First-principles data

r2SCAN gives ReHoBa2O6 (Fm-3m) an electrons per atom (filled shells, Ba 5p) of 5.9, a band centre from the Fermi level (filled shells, Ba 5p) of -13.17 eV, an electrons per atom (filled shells, Ho 5d) of 1.4, a band centre from the Fermi level (filled shells, Ho 5d) of -4.77 eV, an electrons per atom (filled shells, Re 5d) of 4.3 and a band centre from the Fermi level (filled shells, Re 5d) of -4.99 eV.
r2SCAN gives Pt5NpSi (P4/mmm) a magnetic moment of 0.00 μB/atom.
r²SCAN+rVV10 gives HgK3I3 (R-3) a quadrupole coupling size (I) of 24.2 MHz and a highest NQR line (I) of 7.05 MHz.
r2SCAN gives AuCoY4 (P-1) a states at Fermi level with spin-orbit coupling of 0.71 per eV per atom.
r²SCAN+rVV10 predicts that Ag2BaAsSe4 (I222) (remark: metallic, and in good metals electrons carry most of the heat) has a bulk over shear modulus of 3.81, a longitudinal sound speed of 3.02 km/s, a transverse sound speed of 1.33 km/s, a mean sound speed of 1.50 km/s, a Debye temperature of 150 K and a minimum lattice thermal conductivity of 0.35 W/(m K).
r2SCAN gives Y2O2(CN2) (yttrium oxycyanamide) (P-3m1) a hole mass (in the ab plane) of 3.0 m_e and a hole mass (along c) of 3.5 m_e.
r2SCAN gives Au2Sb (Cmcm) a volume of 20.8 Å³/atom.
r2SCAN gives AuPd4Sc (Cmmm) a shear modulus of 60.8 GPa, a Young's modulus of 162 GPa, a Poisson ratio of 0.33, a density of 11.6 g/cm³, a hydrostatic bulk modulus of 163 GPa and a universal anisotropy index of 0.65.
r2SCAN gives ScFeCo2Sb2 (Pmn21) a resistivity times mean free path along worst axis of 166 ×10⁻¹⁶ Ω m² and a spin polarisation of current of 100 %.
r2SCAN predicts that V2Te3 (R-3c) has a formation energy of -0.55 eV/atom.
r2SCAN gives Co2TiZrSb2 (Pm) an energy above hull of 14 meV/atom, a cohesive energy of 4.85 eV/atom, a density of 7.83 g/cm³ and a formation energy with spin-orbit coupling of -0.695 eV/atom.
r²SCAN+rVV10 shifted to the HSE06 gap predicts that C28H28P6 (P-1) has a refractive index at long wavelengths of 1.92, an electronic permittivity of 3.69, a refractive index at 589 nm of 1.99, a birefringence at long wavelengths of 0.194, a birefringence at 589 nm of 0.224 and a Abbe number of 19.
r2SCAN predicts that Ga4Au9Ag2 (P-3m1) has a nearest neighbours (Au–Ga) of 2.59 Å, a nearest neighbours (Au–Au) of 2.82 Å and a nearest neighbours (Ag–Au) of 2.88 Å.
r2SCAN predicts that TcRe (P-6m2) has a volume of 14.5 Å³/atom.
r²SCAN+rVV10 predicts that HgAg2GeTe3S (Cm) has a hole mass (along b) of 0.22 m_e, a hole mass (normal to the ab plane) of 0.56 m_e and a hole mass (along a) of 1.6 m_e.
r2SCAN gives AuPt4Ti5 (P4/mmm) a states at the Fermi level of 0.63 per eV per atom.